When the asymmetric 48.6° grain boundary (2 -5 0)/(-14 -1 8) (Σ87) in fluorite CoSi2 is calculated with PBEsol + Landauer transport (remark: the same calculation in r2SCAN missed its lab check on pure metals' clean boundaries; without spin, though a magnetic state lies lower; may not be converged), the specific resistance is 2.62 fΩ m², the mean electron reflection probability (incident from the (2 -5 0) grain) is 67.8 %, the mean electron reflection probability (incident from the (-14 -1 8) grain) is 68.1 % and the Landauer conductance per area is 0.2590 ×10¹⁵ S/m².

We ran RPBE//rev-vdW-DF2 on the reaction Rh(C2H4)2(acac)(g) + 47/2 H2O2(g) → Rh(s) + 9 CO2(g) + 31 H2O(g) (acac: acetylacetonate) (remark: this method missed its lab check, putting depositions too far uphill) and found that its electronic reaction energy is -75.16 eV, its reaction free energy with each gas at 1 bar (200 °C) is -85.65 eV, its reaction free energy with each gas at 1 bar (300 °C) is -87.72 eV and its reaction free energy with each gas at 1 bar (400 °C) is -89.74 eV.

When atomic H adsorbed on bare TiN(111), ending in Ti (coverage 1.08 per nm²) is calculated with vdW-DF2 (remark: the same calculation in r2SCAN+rVV10 missed its lab check), the adsorption energy (negative if bound) is -3.70 eV and the adsorption energy (against half a free H2 molecule) is -1.26 eV.

We ran rev-vdW-DF2 on the surface reaction cyclo[CH$_2$CH$_2$CH$_2$CHCH](ads) → cyclo[CH$_2$CH$_2$CHCHCH](ads) + H(ads) on Ir(111) and found that its C-H distance in the transition state (breaking bond) is 1.49 Å, its magnitude of the transition state's imaginary frequency (rigid slab) is 704 cm-1, its net Bader charge on the adsorbate in the transition state is -0.04 e and its zero-point correction to the forward barrier is -0.12 eV.

When the Sn$_\text{Ga}$–H$_\text{i}$ complex in alpha-GaN (charge 0, atom: N with 3 Ga at 1.96 to 1.97 Å and 1 Sn at 2.11 Å, 2.1 Å from the defect) is calculated with r²SCAN, the Bader charge of N (ground state) is -1.60 e and the change in the Bader charge of N (from the perfect crystal) is 0.01 e.

When the aqueous cleavage of the Si-H bond of Si(OH)-H on an edge of a ten-atom cage cut from silicon and capped with H, as on a (100) face (a cluster model of silicon) by OH⁻ (3 further explicit waters, etchant at 1 mol/L, associative path) is calculated with r2SCAN-D4/SMD//B3LYP-D4 (remark: this method missed its lab check), the Gibbs energy barrier at 25 °C (largest rise from the reactants or any minimum reached first) is 69.4 kJ/mol and the log10 of the Eyring rate per bond in s⁻¹ (25 °C, 1 mol/L of etchant) is 0.6.

We ran r2SCAN ΔSCF on r2SCAN+rVV10 geometries on a Si atom (in H7NSi3; bonded to 3 H and N) of reacted trisilylamine (split into H7NSi3 (on Ni and Si), H (on Si) and H (on Ni)) on clean NiSi(010) (Pnma setting, b the shortest axis) (coverage 0.89 per nm²) (remark: not checked against measurements; the thin slab distorts; the surface is metastable, as it has a lower form; other products may be lower) and found that its core-level Si 2p3/2 binding-energy shift (relative to Si bonded to 3 H and N in gaseous SiH3(NSi2H6), after adding the adsorbate-free surface's work function) is -1.16 eV, its initial-state part of the Si 2p3/2 shift (relative to Si bonded to 3 H and N in gaseous SiH3(NSi2H6), after adding the adsorbate-free surface's work function) is 0.95 eV and its final-state (screening) part of the Si 2p3/2 shift (relative to Si bonded to 3 H and N in gaseous SiH3(NSi2H6), after adding the adsorbate-free surface's work function) is -2.11 eV.

We ran HSE06 (partly with r2SCAN force constants) + T-matrix on Fe$_\text{Al}$ in zinc-blende AlAs [F$\bar{4}$3m, no. 216] (charge -1, 4 unpaired electrons) (remark: not checked against measurements; the defect's scattering is probably a little low; a weak resonance can come from the cell's size; leaves out scattering by the defect's spin or reorientation) and found that its resonant phonon-scattering frequency is 2.2 THz.

When Ge (Fd-3m) with C on 3.12% of the Ge sites (1.4×10²¹ cm⁻³) (periodic array of neutral dopants, at the undoped r2SCAN lattice, no spin-orbit coupling, conduction band edge taken at L) is calculated with r²SCAN (remark: not checked against measurements; the doped cell is a semimetal), the shift of the valence band edge on doping (aligned at the host's cores) is -0.046 eV, the spectral weight kept by the valence band edge is 93 %, the share of the valence band edge on C is 2.6 %, the shift of the conduction band edge on doping (aligned at the host's cores) is -0.166 eV, the spectral weight kept by the conduction band edge is 90 % and the share of the conduction band edge on C is 2.5 %.

We ran harmonic transition-state theory on optB88-vdW//rev-vdW-DF2 on the reaction Ru(acac)2(CO)2* + H* → Ru(acac)(CO)2* + Hacac* on Ru(0001) (Hacac: acetylacetone (enol), acac: acetylacetonate) (remark: the same calculation in rev-vdW-DF2 missed its lab check on barriers; a lower path, on which other bonds change too, may exist; only an estimate, as no saddle converged) and found that its log10 of the forward rate constant in s⁻¹ (200 °C, per site at unit coverages) is 2.5, its log10 of the forward rate constant in s⁻¹ (300 °C, per site at unit coverages) is 4.6, its log10 of the forward rate constant in s⁻¹ (400 °C, per site at unit coverages) is 6.1 and its log10 of the backward rate constant in s⁻¹ (300 °C, per site at unit coverages) is -2.0.

When trisilylamine adsorbed on bare C54-TiSi2(001) (coverage 0.64 per nm², intact) is calculated with r2SCAN+rVV10 (remark: the thin slab distorts; the surface is metastable, as it has a lower form; at best metastable, as a reacted form is lower in r2SCAN+rVV10; a bond of the surface opens), the shortest bond from adsorbate Si to surface Ti is 2.63 Å, the shortest bond from adsorbate Si to surface Si is 2.46 Å, the shortest bond from adsorbate H to surface Ti is 1.88 Å, the largest change in Si-H bond length on adsorption is 0.212 Å and the largest change in Si-N bond length on adsorption is 0.070 Å.

When an O atom (bonded to 1 Ga and 2 Zn; 3.62 Å from the defect) at an O vacancy (charge +2; the missing O was bonded to 2 Ga and 1 Zn; nearest metals Ga at 2.5 Å, Ga at 2.9 Å, Zn at 3.0 Å, Ga at 3.6 Å and In at 3.8 Å) in low-density amorphous InGaZnO$_4$ (4.75 g/cm³) is calculated with HSE06 on r2SCAN geometries (remark: such values missed their lab check; a learned potential made the glass), the quadrupole coupling C_Q of ¹⁷O is 5.41 MHz.

We ran r²SCAN on Mn_Al at the (112)[1$\bar{1}$0] symmetric tilt grain boundary in θ-CuAl$_2$ (most stable site, one solute atom per 0.83 nm²) and found that its shortest Mn-Cu distance from the solute is 2.64 Å, its shortest Mn-Al distance from the solute is 2.67 Å, its Hirshfeld magnetic moment of the Mn solute is 3.70 μB and its Voronoi volume of the Mn solute is 15.7 Å³.

We ran GGA-PBEsol on V$_\text{Al}$ in Al$_5$Mo [R$\bar{3}$c, no. 167] (remark: the same calculation in r2SCAN missed its lab check on diffusion in compounds) and found that its effective formation energy (stoichiometric crystal at 300 °C) is 0.90 eV.

We ran r2SCAN+rVV10//rev-vdW-DF2 on the reaction Al(N(CH3)2)3* + RuCl4* → Al(N(CH3)2)3Cl* + RuCl3* on Al-terminated RuAl(100) (remark: the same calculation in rev-vdW-DF2 missed its lab check; the barrier may be too low, as DFT didn't follow the whole path; a lower minimum lies just before the saddle; only an estimate, as no saddle converged) and found that its activation barrier from the separately adsorbed reactants is 0.54 eV.

When the gas-phase reaction WOI → WI + O is calculated with PBE0-D3(BJ) (remark: not checked against measurements), the reaction enthalpy at 298 K is 694.7 kJ/mol and the reaction entropy at 298 K and 1 bar is 118 J/(mol K).

We ran HSE06 on Fe$_\text{i}$ in baddeleyite-type HfO$_2$ (charge +3, spin 3/2, about Ci symmetry, nucleus: Hf with 7 O at 2.02 to 2.24 Å and 1 Fe at 2.59 Å, 2.59 Å from the atom with the most spin, mean of 2 alike) and found that its net spin on the atom (in its Voronoi cell) is -0.006 electrons and its net d spin on the atom (in its PAW sphere) is -0.005 electrons.

When Br$_\text{Si}$ in beta-MoSi$_2$ (with the pure elements as reservoirs) is calculated with r2SCAN with HSE06 band edges (remark: an unsure finite-size correction; a lower state may be missing; not checked against measurements), the formation energy with Fermi level in mid gap is 5.93 eV and the most stable charge with Fermi level in mid gap is 1 e.

We ran r2SCAN+rVV10 on the reaction MoCl5 → MoCl4* + Cl* at a full inhibitor layer of CF3COOH (bound by CF3COOH → C2OF3* + O* + ½ H2; 3.9 per nm²) on bare Mo(110) (1.54 nm² cell) (remark: not checked against measurements; a product has no bond to the surface, and might desorb; the inhibitors move aside, over an unknown barrier) and found that its reaction energy (from the separated reactants to the adsorbed products) is -1.77 eV.

When a shorted metal-ferroelectric-metal structure of Pca2_1 ZrO$_2$(001) with Ag(111) as top and bottom electrodes (8 cation planes thick, fcc Ag strained to fit the film, abrupt single-domain model, polarization counted from cubic fluorite) is calculated with TASK on r2SCAN+rVV10 geometries (remark: the same calculation in HSE06 missed its lab check; the electrode is strained by up to 5.3%), the electron barrier (interface that the polarization points away from) is 2.23 eV, the electron barrier (interface that the polarization points toward) is 2.16 eV, the hole barrier (interface that the polarization points away from) is 2.96 eV and the hole barrier (interface that the polarization points toward) is 3.02 eV.

We ran ωB97M-V//ωB97X-D3(BJ) on the gas-phase dissociation triaz⁻ → CH3CHNNNCH(CH3)2 + CH3⁻ (parent molecule: the neutral radical of the 1,3-diisopropyltriazenido ligand) (remark: not checked against measurements) and found that its dissociation energy at 0 K is 2.96 eV.

When Au$_\text{Si}$ in beta-Si$_3$N$_4$ [P6$_3$/m, no. 176] (charge -2, spin 1/2, about C1 symmetry, nucleus: N with 2 Si at 1.66 to 1.67 Å and 1 Au at 2.09 Å, 2.09 Å from the atom with the most spin) is calculated with HSE06, the isotropic ¹⁴N hyperfine coupling a is 52.7 MHz, the axial ¹⁴N hyperfine coupling b (A∥ = a + 2b) is 13.0 MHz, the quadrupole coupling eQVzz/h of ¹⁴N is -3.00 MHz, the field-gradient asymmetry η is 0.71, the net spin on the atom (in its Voronoi cell) is 0.257 electrons and the net s spin on the atom (in its PAW sphere) is 0.021 electrons.

When HfO$_2$:(La,Ta) in the polar Pca2₁ phase, on 6.25% and 6.25% of cation sites respectively (stress-free, one quasi-random Hf28La2Ta2O64 cell, uniform polarization reversal with oxygen crossing the cation planes, through Pbcm) is calculated with GGA-PBEsol (remark: not checked against measurements), the switching barrier is 151.1 meV per formula unit, the energy of the reversed state relative to the start, with the dopants left in place is 0.5 meV per formula unit and the spontaneous polarization (half the charge switched along c) is 68.3 μC/cm².

We ran r2SCAN-D4/SMD//B3LYP-D4 on neutral Si–N hydrolysis of SiF$_3$-NH$_2$ (Si3N4 cluster model) in water (3 further explicit waters, in pure water, associative path) (remark: this method missed its lab check) and found that its Gibbs energy of the reactant complex relative to the separated reactants (25 °C) is 18.3 kJ/mol, its Gibbs energy of the first intermediate relative to the separated reactants (adduct, 25 °C) is 3.6 kJ/mol, its Gibbs energy of the second intermediate relative to the separated reactants (adduct, 25 °C) is 4.1 kJ/mol, its Gibbs energy of the third intermediate relative to the separated reactants (adduct, 25 °C) is -52.3 kJ/mol, its Gibbs energy of the fourth transition state relative to the separated reactants (Si-N breaks, 25 °C) is -17.2 kJ/mol and its Gibbs energy of the product complex relative to the separated reactants (25 °C) is -86.9 kJ/mol.